ZrBi2Cs2Se6 (P-31m, no. 162) was studied in r²SCAN+rVV10, where its E_f equals -1.11 eV/atom.
Within r²SCAN+rVV10, Sc5SbS5Cl8 (Pm, no. 6) is found to have a net spin moment of 0.00 μB per atom.
ThCaF6 (Fm-3m, no. 225) was studied in PBE0, where its calculated band gap Eg equals 9.66 eV.
Fe2AgOF5 (Imm2, no. 44) was studied in r²SCAN+U fit to orders, Monte Carlo, where its Néel temperature from energy mapping equals 440 K.
AlPd2Mn2 (I4/mmm, no. 139) was studied in r2SCAN meta-GGA, where its density equals 8.01 g cm⁻³, its ΔE vs. competing phases equals 8 meV per atom, its cohesion energy equals 4.23 eV/atom and its density of states at the Fermi level equals 0.35 per eV per atom.
Within HSE06 hybrid DFT, TlCuO (I-4) is found to have a calculated band gap Eg of 1.50 eV.
Within DFT (PBE), MnRb2S2 (Ibam, no. 72) is found to have a net spin moment of 0.00 μB per atom.
NbBaLiO4 (Cc, no. 9) was studied in DFT (PBE), where its V/N equals 16.8 Å^3/atom.
Within r2SCAN meta-GGA, CuRhSe2 (R3m) is found to have a bulk modulus B of 102 GPa.
FeW2O6 (P42/mnm) was studied in HSE06 hybrid DFT, where its calculated band gap Eg equals 1.09 eV.
Within r²SCAN+U, CuNiF4 (I41md) is found to have an E_f of -2.06 eV/atom.
Within r2SCAN meta-GGA, OsSi4As3P (P1) is found to have a high-frequency dielectric constant ε∞ (r2SCAN) of 13.95.